crystal  symmetry  case  theory  remark  result
boron nitride  F-43m  chromium replacing boron, charge +1, spin 1, about Td symmetry, nucleus: B with 4 N at 1.56 to 1.57 Å, 4.43 Å from the atom with the most spin, mean of 12 alike  DD-PBE0 on HSE06 geometries  -  isotropic ¹¹B hyperfine coupling constant -0.01 MHz; A_dip(¹¹B) (A∥ = A_iso + 2A_dip) 0.28 MHz; boron-11 quadrupole coupling constant (QCC) 0.17 MHz; ∫(ρ↑ − ρ↓) dV over the atom's Voronoi cell 0.000 electrons
3C-carborundum  F-43m  complex of boron replacing silicon and a silicon-site vacancy, 3C polytype, charge -1, spin 1, about Cs symmetry, nucleus: B with 4 C at 1.66 to 1.79 Å, part of the defect, 4.96 Å from the atom with the most spin  r²SCAN on HSE06 geometries  the ground state is unsure; may be spin-contaminated; in a test radical the isotropic part was over 25% off the all-electron value  isotropic ¹¹B hyperfine coupling constant 8.26 MHz; A_dip(¹¹B) (A∥ = A_iso + 2A_dip) -0.62 MHz
alpha-quartz silicon(IV) oxide  -  complex of boron replacing silicon and an interstitial sodium atom, charge +1, spin 1/2, about C1 symmetry, nucleus: B with 3 O at 1.35 to 1.39 Å, part of the defect, 2.57 Å from the atom with the most spin  HSE06  not fully relaxed; in a test radical the isotropic part was over 25% off the all-electron value  isotropic ¹¹B hyperfine coupling constant -0.37 MHz; A_dip(¹¹B) (A∥ = A_iso + 2A_dip) 1.13 MHz